First-principles data

At the PET-OMAD-S (machine-learned potential) level, Ba6NiAu (P-31c) (+1.5% shear strain between [1-100] and [0001]) shows an elastic strain energy of 0.247 meV/atom and a σ<sub>shear</sub> of 0.122 GPa.
According to PET-OMat-S (machine-learned potential), MoNb<sub>2</sub>AlC<sub>3</sub> (R3m, rhombohedral) has an E<sub>form</sub> of -0.16 eV per atom.
At the DFT (r2SCAN) level, Pd<sub>2</sub>Zn<sub>3</sub> (P-3m1, trigonal) (ε<sub>biax</sub> = +2% in the (0001) plane) shows a mean atomic volume of 16.3 Å^3/atom.
At the PET-OMat-S (machine-learned potential) level, NbWGe (P4/nmm) shows an E<sub>form</sub> of -0.13 eV per atom.
According to DFT-PBEsol, ScHf<sub>2</sub>Cr<sub>9</sub> (R-3m, rhombohedral) has a mean atomic volume of 13.8 Å^3/atom.
At the DFT-PBEsol level, TiAg2Al (Fm-3m) (remark: without LO-TO splitting) shows a highest phonon wavenumber at q = 0 (without LO–TO splitting) of 232 cm⁻¹.
At the PET-OMat-S (machine-learned potential) level, ZnScPdNi (F-43m, cubic) (remark: without LO-TO splitting) shows a highest phonon wavenumber at q = 0 (without LO–TO splitting) of 239 cm⁻¹.
At the hybrid DFT (HSE06) level, AgCdGaTe<sub>2</sub>Se (Cc, monoclinic) (+3% biaxial (100) strain at constant perpendicular cell length) (remark: doubtful: two programs disagree under PBEsol) shows an elastic strain energy of 16.83 meV/atom.
According to mBJ, ZrSnSi<sub>2</sub>O<sub>8</sub> (I-4, tetragonal) (ε<sub>biax</sub> = +3% in the (001) plane) (remark: doubtful) has a reciprocal of the direction-averaged inverse hole effective mass of 3.797 m_e.
According to PET-OMat-S (machine-learned potential), Ge4Sn3Se2Te5 (R3m) has a Voigt–Reuss–Hill shear modulus of 13.58 GPa, a Young's modulus (Voigt–Reuss–Hill average) of 35.33 GPa, an elastic constant C<sub>11</sub> of 64.42 GPa, an elastic constant C<sub>12</sub> of 19.31 GPa, an elastic constant C<sub>13</sub> of 20.40 GPa and an elastic constant C<sub>33</sub> of 31.77 GPa.
At the DFT (r2SCAN) level, Y4GeBiSe2 (Imma) shows an a of 8.407 Å, a lattice parameter b of 8.442 Å, a c lattice constant of 11.92 Å, a calculated density of 6.241 g/cm3, a mean nearest-neighbour distance of 2.936 Å and a shortest Y–neighbor distance in the first coordination shell of 2.886 Å.
At the hybrid DFT (HSE06) level, Sr<sub>2</sub>Mn<sub>2</sub>OSe<sub>2</sub>F<sub>2</sub> (I4/mmm, tetragonal) (ISPIN = 1) shows a calculated E<sub>g</sub> of 0.00 eV.